Simulation summary

We ran r2SCAN meta-GGA on Ta (space group No. 229) (under [110] uniaxial tensile stress) (remark: past the first instability in r2SCAN) and found that its interatomic distance for the most elongated Ta–Ta neighbor pair under 10% tensile strain is 3.002 Å, its interatomic distance for the most elongated Ta–Ta neighbor pair under 12.5% tensile strain is 3.044 Å, its interatomic distance for the most elongated Ta–Ta neighbor pair under 15% tensile strain is 3.093 Å, its interatomic distance for the most elongated Ta–Ta neighbor pair under 17.5% tensile strain is 3.142 Å, its interatomic distance for the most elongated Ta–Ta neighbor pair under 20% tensile strain is 3.198 Å and its interatomic distance for the most elongated Ta–Ta neighbor pair under 22.5% tensile strain is 3.247 Å.